Simulation summary

formula  symmetry  system  functional  density of electronic states g(E) within roughly 0.4 eV on either side of the Fermi level [states/eV per atom]
tetragonal CuRuAl₂  No. 123  superlattice with a 1 + 1 repeat  LDA  0.299
L12 TiZn₃  -  -  OFR2  0.729